Calculated properties

DFT-PBEsol run on tetragonal Co2Zn2Ga (P4/mbm, tetragonal) finished: formation energy from the elements = -0.08 eV per atom
DFT (r2SCAN) run on triclinic Cu2ZnSnSSe3 (P1, triclinic), phosphorus substituting for sulfur (P_S), 1 in 4 finished: calculated highest occupied to lowest unoccupied eigenvalue gap = 0.000 eV
vdW-DF run on orthorhombic Li2RuSnO6 (Pnn2, orthorhombic) (remark: doubtful: the smearing may have much effect on the result) finished: net spin moment = 0.18 μ_B/atom
hybrid DFT (HSE06) run on AuAg4, (001) film, about 10 Å thick ({100} on the underlying cubic axes), with Li for the outermost Ag finished: calculated band gap = 0.00 eV
DFT (r2SCAN) run on cubic EuPtSi (P2_13, cubic), neutral platinum-on-europium antisite defect (Pt_Eu), 24-atom cell finished: average DOS within approximately ±0.4 eV of the Fermi level = 2.121 states/eV per atom, spin polarization P close to the Fermi level = 85.64 %, total spin magnetic moment of the cell = 48.16 μB, highest spin moment of any atom = 6.838 μB
DFT (LDA) run on Ga2TeS, sheet finished: ionization potential = 5.69 eV
DFT (r2SCAN) run on SnSTe (Imma) finished: cell parameter a = 7.588 angstrom, unit-cell parameter b = 8.367 angstrom, unit cell dimension c = 10.81 angstrom
PET-OMat-S (machine-learned potential) run on B2 MnPd (Pm-3m), Si substituting for Pd, 1 in 16 finished: substitution energy = 0.76 eV